{"compound": "gaseous Si(NMe2)3(OiPr)", "system": "name: tris(dimethylamino)(isopropoxy)silane", "method": "ωB97X-D3(BJ)", "Si–N distance (center to ligand) [Å]": 1.719, "internuclear separation R(Si–O) [Å]": 1.649, "min ∠N-Si-N [deg]": 106, "max. bond angle N-Si-N [deg]": 114, "θ_min(N–Si–O) [deg]": 103, "widest N–Si–O angle [deg]": 115}
{"compound": "sixth transition state in the aqueous cleavage of the Si-N bond of Si(NH2)2F-NHSiH3 (a cluster model of silicon nitride) by H2SO4", "system": "3 further explicit waters, etchant at 1 mol/L, its parts already together, associative path; at this point: 3 H transfers", "method": "B3LYP-D4/C-PCM", "distance between the central Si and the leaving N [Å]": 1.831, "imaginary-mode frequency ν_i (magnitude) [cm^-1]": 672}
{"compound": "first transition state in the aqueous cleavage of the Si-N bond of Si(OH)F2-NHSiH3 (a cluster model of silicon nitride) by F⁻", "system": "3 further explicit waters, etchant at 1 mol/L, associative path; at this point: Si-O forms and 2 H transfers", "method": "B3LYP-D4/C-PCM", "distance between the central Si and the leaving N [Å]": 1.739, "imaginary-mode frequency ν_i (magnitude) [cm^-1]": 446, "bond-forming Si–O distance [Å]": 1.845, "∠(forming bond, bond to LG) [deg]": 88}
{"compound": "fifth intermediate in the aqueous cleavage of the Si-N bond of SiH2(NH2)-NHSiH3 (a cluster model of hydrogen-rich nitride or polysilazane) by water (helped by H3PO4)", "system": "3 further explicit waters, etchant at 1 mol/L, associative path; at this point: adduct", "method": "B3LYP-D4/C-PCM", "distance between the central Si and the leaving N [Å]": 2.029, "new-bond length d(Si–O) [Å]": 1.656, "new bond–leaving group bond angle [deg]": 93}
{"compound": "second transition state in the aqueous cleavage of the Si-N bond of Si(NHSiH3)(OSiH3)(OH)-NHSiH3 (a cluster model of silicon oxynitride) by HF2⁻", "system": "3 further explicit waters, etchant at 1 mol/L, associative path; at this point: 2 H transfers", "method": "B3LYP-D4/C-PCM", "distance between the central Si and the leaving N [Å]": 1.733, "imaginary-mode frequency ν_i (magnitude) [cm^-1]": 605}
{"compound": "the first intermediate in the aqueous cleavage of the Si-N bond of Si(NH2)2F-NHSiH3 (a cluster model of silicon nitride) by water (helped by H3PO4)", "system": "3 further explicit waters, etchant at 1 mol/L, associative path; at this point: adduct", "method": "B3LYP-D4/C-PCM", "distance between the central Si and the leaving N [Å]": 1.735, "new-bond length d(Si–O) [Å]": 1.788, "new bond–leaving group bond angle [deg]": 93}
{"compound": "second intermediate for Si-N bond breaking in Si3N4 wet etching by aqueous H3PO4 (cluster model Si(NH2)(OH)2-N(SiH3)2)", "system": "3 further explicit waters, etchant at 1 mol/L, associative path; at this point: adduct", "method": "B3LYP-D4/C-PCM", "distance between the central Si and the leaving N [Å]": 2.003}
{"compound": "the second intermediate in the aqueous cleavage of the Si-N bond of Si(OH)3-N(SiH3)2 (a cluster model of silicon nitride) by HF2⁻", "system": "3 further explicit waters, etchant at 1 mol/L, associative path; at this point: adduct", "method": "B3LYP-D4/C-PCM", "distance between the central Si and the leaving N [Å]": 2.056, "new-bond length d(Si–F) [Å]": 1.698, "new bond–leaving group bond angle [deg]": 174}
{"compound": "fifth transition state in the aqueous cleavage of the Si-N bond of Si(NH2)3-N(CH3)SiH3 (a cluster model of SiCN) by HF with H3O⁺", "system": "3 further explicit waters, etchant at 1 mol/L, its parts already together, associative path; at this point: H transfer", "method": "B3LYP-D4/C-PCM", "distance between the central Si and the leaving N [Å]": 1.992, "imaginary-mode frequency ν_i (magnitude) [cm^-1]": 992}
{"compound": "third intermediate in the aqueous cleavage of the Si-N bond of Si(NH2)2F-NHSiH3 (a cluster model of silicon nitride) by acid hydrolysis with H3O⁺", "system": "6 further explicit waters, etchant at 1 mol/L, associative path; at this point: adduct", "method": "B3LYP-D4/C-PCM", "distance between the central Si and the leaving N [Å]": 1.711, "new-bond length d(Si–O) [Å]": 1.650, "new bond–leaving group bond angle [deg]": 128}
{"compound": "second transition state in the aqueous cleavage of the Si-N bond of Si(NHSiH3)2F-NHSiH3 (a cluster model of silicon nitride) by two HF", "system": "3 further explicit waters, etchant at 1 mol/L, its parts already together, associative path; at this point: Si-N breaks", "method": "B3LYP-D4/C-PCM", "distance between the central Si and the leaving N [Å]": 2.617, "imaginary-mode frequency ν_i (magnitude) [cm^-1]": 86}
{"compound": "the second intermediate in the aqueous cleavage of the Si-N bond of Si(NH2)2-NH in the ring Si(NH2)2NH(SiH2NH)2 (a cluster model of silicon nitride) by acid hydrolysis with H3O⁺", "system": "3 further explicit waters, etchant at 1 mol/L, associative path; at this point: adduct", "method": "B3LYP-D4/C-PCM", "distance between the central Si and the leaving N [Å]": 1.760, "new-bond length d(Si–O) [Å]": 1.685, "new bond–leaving group bond angle [deg]": 120}
{"compound": "second transition state in the aqueous cleavage of the Si-N bond of SiF3-N(SiH3)2 (a cluster model of silicon nitride) by H3PO4 with H3O⁺", "system": "3 further explicit waters, etchant at 1 mol/L, its parts already together, associative path; at this point: H transfer", "method": "B3LYP-D4/C-PCM", "distance between the central Si and the leaving N [Å]": 1.797, "imaginary-mode frequency ν_i (magnitude) [cm^-1]": 1002}
{"compound": "seventh intermediate in the aqueous cleavage of the Si-N bond of Si(NH2)3-N(CH3)SiH3 (a cluster model of SiCN) by water (helped by H3PO4)", "system": "3 further explicit waters, etchant at 1 mol/L, associative path; at this point: adduct", "method": "B3LYP-D4/C-PCM", "distance between the central Si and the leaving N [Å]": 1.735, "new-bond length d(Si–O) [Å]": 1.664, "new bond–leaving group bond angle [deg]": 117}
{"compound": "the fourth intermediate in the aqueous cleavage of the Si-N bond of Si(NH2)3-N(SiH3)2 (a cluster model of silicon nitride) by H3PO4 with H3O⁺", "system": "3 further explicit waters, etchant at 1 mol/L, its parts already together, associative path; at this point: adduct", "method": "B3LYP-D4/C-PCM", "distance between the central Si and the leaving N [Å]": 1.802}
{"compound": "gas-phase reaction Si(CH3)2(N(CH3)2)2 + Si(NH2)4 → Si(CH3)2(N(CH3)2)(NHSi(NH2)3) + HN(CH3)2", "system": "second reactant: a molecular model of an amino group; surface modeled: silicon nitride", "method": "ωB97X-D3(BJ)", "length of the newly formed Si–N bond in the first product [Å]": 1.72, "Mayer's bond order for the new silicon-nitrogen bond in the first-listed product": 1.12, "Hirshfeld charge of the reaction-site Si atom in the first product [e]": 0.44, "r(H–N) for the bond formed in the second product [Å]": 1.01, "Mayer bond order of the new H-N bond in the second product": 0.98}
{"compound": "the intermediate in the aqueous cleavage of the Si-N bond of Si(NH2)2(OH)-N(SiH3)2 (a cluster model of silicon nitride) by water", "system": "3 further explicit waters, in pure water, associative path; at this point: adduct", "method": "B3LYP-D4/C-PCM", "distance between the central Si and the leaving N [Å]": 1.773}
{"compound": "first transition state in the aqueous cleavage of the Si-N bond of Si(NHSiH3)(NH2)2-NHSiH3 (a cluster model of silicon nitride) by acid hydrolysis with H3O⁺", "system": "3 further explicit waters, etchant at 1 mol/L, associative path; at this point: Si-O forms", "method": "B3LYP-D4/C-PCM", "distance between the central Si and the leaving N [Å]": 1.709, "imaginary-mode frequency ν_i (magnitude) [cm^-1]": 90, "bond-forming Si–O distance [Å]": 2.366, "∠(forming bond, bond to LG) [deg]": 80}
{"compound": "second intermediate for Si-N bond breaking in wet etching of silicon nitride by aqueous OH⁻ (cluster model Si(NHSiH3)(NH2)2-NH2)", "system": "3 further explicit waters, etchant at 1 mol/L, associative path; at this point: adduct", "method": "B3LYP-D4/C-PCM", "distance between the central Si and the leaving N [Å]": 2.048, "new-bond length d(Si–O) [Å]": 1.762, "new bond–leaving group bond angle [deg]": 179}
{"compound": "third transition state in the aqueous cleavage of the Si-N bond of SiH2(NH2)-NHSiH3 (a cluster model of hydrogen-rich nitride or polysilazane) by water", "system": "3 further explicit waters, in pure water, associative path; at this point: H transfer", "method": "B3LYP-D4/C-PCM", "distance between the central Si and the leaving N [Å]": 2.097, "imaginary-mode frequency ν_i (magnitude) [cm^-1]": 725}
{"compound": "the first transition state in the aqueous cleavage of the Si-N bond of Si(NH2)2F-NH2 (a cluster model of silicon nitride) by water", "system": "3 further explicit waters, in pure water, associative path; at this point: Si-O forms", "method": "B3LYP-D4/C-PCM", "distance between the central Si and the leaving N [Å]": 1.740, "imaginary-mode frequency ν_i (magnitude) [cm^-1]": 111, "bond-forming Si–O distance [Å]": 2.357, "∠(forming bond, bond to LG) [deg]": 82}
{"compound": "third activated complex formed as the OH⁻ ion breaks the Si–N bond of Si(OH)3-NHSiH3 (a cluster mimicking silicon nitride) in aqueous solution", "system": "3 further explicit waters, etchant at 1 mol/L, associative path; at this point: Si-N breaks", "method": "B3LYP-D4/C-PCM", "distance between the central Si and the leaving N [Å]": 2.301, "imaginary-mode frequency ν_i (magnitude) [cm^-1]": 112}
{"compound": "second transition state in the aqueous cleavage of the Si-N bond of Si(OH)3-NH2 (a cluster model of silicon nitride) by HF with H3PO4", "system": "3 further explicit waters, etchant at 1 mol/L, its parts already together, associative path; at this point: Si-N breaks", "method": "B3LYP-D4/C-PCM", "distance between the central Si and the leaving N [Å]": 2.831, "imaginary-mode frequency ν_i (magnitude) [cm^-1]": 159}
{"compound": "the second intermediate in the aqueous cleavage of the Si-N bond of Si(NHSiH3)2F-NHSiH3 (a cluster model of silicon nitride) by HF with H3PO4", "system": "3 further explicit waters, etchant at 1 mol/L, its parts already together, associative path; at this point: adduct", "method": "B3LYP-D4/C-PCM", "distance between the central Si and the leaving N [Å]": 1.845}